Computed values

Ti6Co2NiPd3 in Cmmm was studied in HSE06 hybrid DFT, where its formation enthalpy equals -0.35 eV atom⁻¹.
The (110) facet of GaVO4 in Cmcm (d_slab = 4.6 Å) was studied in HSE06 hybrid DFT, where its calculated minimum direct band gap equals 4.027 eV.
Within HSE06 hybrid DFT, neutral C at an interstitial site in Au3In in Pm-3m (Au-rich case, periodic cell with 32 atoms) (remark: doubtful: it includes the strain energy of another functional's geometry) is found to have a formation energy of 4.44 eV.
Within PET-OMat-S (machine-learned potential), Cu4MoSO10 in Cm is found to have a bulk elastic modulus of 56 GPa.